First-principles data

crystal & symmetry & case & method & remark & result & observed \\
\hline
PuGa & I4/mmm, no. 139 & +2.25% uniaxial deformation along [110], cell otherwise fixed & DFT (PBEsol) & - & mean NN distance 2.853 Å; distance from gallium to the closest atom in its first coordination shell 2.648 Å; first-shell Ga bond distance (max.) 2.648 Å & - \\
Zr$_2$TaTe$_6$ & C2/m, no. 12 & - & r2SCAN+rVV10 & - & electronic density of states near the Fermi level (within about 0.2 eV) 0.429 states/eV per atom & - \\
Hf$_2$Mo & C2/m, no. 12 & - & r2SCAN meta-GGA & - & average volume per atom 19.7 Å³/atom & - \\
CSe2 & Cmce & at 0.5 GPa & r2SCAN+D3(BJ) & - & average volume per atom 27.2 Å³/atom & - \\
InGaS$_3$ & P6$_1$, no. 169 & uniaxial strain ε = -3% along [0001] & WC & - & harmonic mean of the directional hole effective masses 1.631 m₀ & - \\
K$_2$CdSiTe$_4$ & I$\bar{4}$2m, no. 121 & +2% (110) biaxial strain & r2SCAN meta-GGA & - & average volume per atom 34.6 Å³/atom & - \\
P$_2$S$_7$ & P$\bar{1}$, no. 2 & - & r2SCAN+D3(BJ) & - & computed E$_g$ 2.08 eV & - \\
Hf$_3$ZrAs$_4$O$_2$ & Amm2, no. 38 & - & r2SCAN meta-GGA & - & mass density 5.763 g/cm3; mean NN distance 2.203 Å; unit cell dimension a 7.221 Å; length of lattice vector b 7.223 Å; lattice parameter c 10.59 Å; ⟨d$_{NN}$⟩ (As site, 4-fold coordination) 2.659 Å & - \\
UFeSn & P$\bar{6}$2m, no. 189 & - & DFT (PBEsol) & doubtful & net magnetization 0.38 μB per atom & - \\
NaCl-type CdS & - & -1.5% (110) biaxial strain & r2SCAN meta-GGA & - & strain-induced change in total energy 4.538 meV/atom; mean in-plane stress σ$_∥$ (positive = tensile) -2.204 GPa & - \\
Y$_6$Si$_2$PTe$_3$ & C2/m, no. 12 & +2% (001) biaxial strain & r2SCAN meta-GGA & - & first-shell Si bond distance (max.) 2.923 Å; (001) out-of-plane strain -1.427 % & - \\
ZnSc$_2$SnO$_6$ & R3, no. 146 & - & HSE06 hybrid DFT & - & mass density 5.272 g/cm3; mean NN distance 2.037 Å; unit cell dimension a 5.312 Å; lattice parameter c 14.31 Å; ⟨d$_{NN}$⟩ (Sc site, 6-fold coordination) 2.128 Å & - \\
HfS2 & P-6m2 & - & GW (G₀W₀@r2SCAN) & doubtful & n at 589 nm 3.158; absorption index k at 589 nm 0.297 & HfS2 (P-3m1): refractive index = 2.49 \\
InAl$_4$As$_4$Sb & I$\bar{4}$m2, no. 119 & - & TASK & - & computed E$_g$ 1.99 eV & - \\
C10H10O2S2 & C2/c & +0.75% biaxial strain in the (010) plane & r2SCAN+D3(BJ) & doubtful & harmonic mean of the directional hole effective masses 3.482 m₀ & - \\
Al$_3$PAsSb & P3m1, no. 156 & - & B3LYP & - & computed E$_g$ 1.82 eV & - \\